Calculated properties

amorphous HfO<sub>2</sub> film surface with an areal OH density of 6.7/nm², reaction O-H* + HfCl4 → O-HfCl3* + HCl at a full inhibitor layer of FC6H4NH2 (bound by FC6H4NH2 + OH* → C6H5NF* + H2O; 3.3 per nm²), less one molecule per cell,, 10 Pa gas pressure, 1.19 nm² cell | transition-state theory on optB88-vdW//r2SCAN+rVV10 (remark: not checked against measurements; one patch of a glass that a learned potential made; with estimated vibrations) | log10 of the net rate per site in s⁻¹, ignoring competing reactions (150 °C) -5.5 | log10 of the net rate per site in s⁻¹, ignoring competing reactions (250 °C) -1.9 | log10 of the net rate per site in s⁻¹, ignoring competing reactions (350 °C) 0.5
amorphous SiO<sub>2</sub> film surface with an areal OH density of 4.1/nm², MoCl5 adsorbed on a full inhibitor layer of (dimethylamino)dimethyl(octyl)silane (bound by SiMe2(nOct)(NMe2) + H* → SiC10H23* + C2H7N; 2.8 per nm²), less one molecule per cell,, surface cell area 1.45 nm² | r2SCAN+rVV10 (remark: a better pose may have been missed; one patch of a glass that a learned potential made; the reference layer relaxed to a lower form; the slab has a lower form) | shortest distance from the molecule's Cl to an inhibitor's H 2.75 Å | height of the precursor's Mo above the undisturbed layer's top heavy atom -2.1 Å | net Bader charge of the adsorbed molecule -0.04 e
bare (100) face of copper, reaction RuO4 → RuO3* + O*, 10 Pa gas pressure, 1.01 nm² cell | transition-state theory on optB88-vdW//r2SCAN+rVV10 (remark: r2SCAN+rVV10 missed its lab check on sticking probabilities; a higher saddle may lie on the way; the path was followed in a higher electronic state) | Arrhenius activation energy of the reaction from the adsorbed state (250 °C) 0.30 eV | log10 of the rate constant of the reaction from the adsorbed state in s⁻¹ (250 °C) 9.1 | log10 of the reverse rate constant in s⁻¹ (250 °C) 4.5 | log10 of the reaction probability per collision (250 °C) 0.0
Mo(110) with a (2×1) array of threefold-coordinated O adatoms at a coverage of 0.5 ML, bis(ethylcyclopentadienyl)ruthenium adsorbed on a full inhibitor layer of butanethiol (bound by BuSH → C4H9S* + ½ H2; 5.0 per nm²), surface cell area 1.82 nm² | r2SCAN+rVV10 (remark: not checked against measurements) | molecular adsorption energy (negative if bound) -0.83 eV
bare Ru(0001), tris(acetylacetonato)ruthenium adsorbed, 1.57 nm² cell, gas at 10 Pa | transition-state theory on optB88-vdW//r2SCAN+rVV10 (remark: not checked against measurements; crowded by its periodic images; the adsorbed molecule has a nearly broken bond) | log10 of the equilibrium fractional coverage by the intact molecule, ignoring reactions (250 °C) 0.0
bare (110) face of tungsten, reaction [C4H9S]* + Al(iBu)3 → iBu* + [C4H9S]Al(iBu)2 (Al(iBu)3 = triisobutylaluminium) at a full inhibitor layer of butanethiol (bound by BuSH → C4H9S* + ½ H2; 6.1 per nm²), 10 Pa gas pressure, 1.48 nm² cell | transition-state theory on optB88-vdW//r2SCAN+rVV10 (remark: not checked against measurements; an inhibitor lifts off the surface, over an unknown barrier; from a constrained structure, not a true saddle; the final products' energy is unknown; with estimated vibrations) | log10 of the net rate per site in s⁻¹, ignoring competing reactions (150 °C) -60.9 | log10 of the net rate per site in s⁻¹, ignoring competing reactions (250 °C) -50.0 | log10 of the net rate per site in s⁻¹, ignoring competing reactions (350 °C) -42.5
amorphous Si3N4 with 4.3 NH2 and 4.3 NH per nm², reaction [C2H3O2]* + MoCp2H2 → H* + [C2H3O2]MoH(C5H5)2 (MoCp2H2 = bis(cyclopentadienyl)dihydridomolybdenum) at a full inhibitor layer of acetic acid (bound by AcOH + NH2* → C2H3O2* + NH3; 4.3 per nm²), less one molecule per cell,, 1.16 nm² cell, gas at 10 Pa | transition-state theory on optB88-vdW//r2SCAN+rVV10 (remark: not checked against measurements; a higher saddle may lie on the way; an unconfirmed saddle; its edge-sharing tetrahedra may be unusually reactive; one patch of a glass that a learned potential made; the slab has a lower form; with estimated vibrations) | log10 of the net rate per site in s⁻¹, ignoring competing reactions (150 °C) -26.1 | log10 of the net rate per site in s⁻¹, ignoring competing reactions (250 °C) -21.4 | log10 of the net rate per site in s⁻¹, ignoring competing reactions (350 °C) -18.2
TiN (100), bare, reaction Mo(cht)(CO)3 → C10H7MoO3* + H* (by C-H scission, on the surface's metal atoms; Mo(cht)(CO)3 = tricarbonyl(cycloheptatriene)molybdenum) at a full inhibitor layer of 3-hexyne (bound by hexyne → C6H9* + ½ H2; 2.8 per nm²), 10 Pa gas pressure, 1.78 nm² cell | transition-state theory on rev-vdW-DF2//r2SCAN+rVV10 (remark: not checked against measurements; a product has no bond to the surface, and might desorb; with estimated vibrations) | log10 of the net rate per site in s⁻¹, ignoring competing reactions (150 °C) -26.8 | log10 of the net rate per site in s⁻¹, ignoring competing reactions (250 °C) -22.3 | log10 of the net rate per site in s⁻¹, ignoring competing reactions (350 °C) -19.2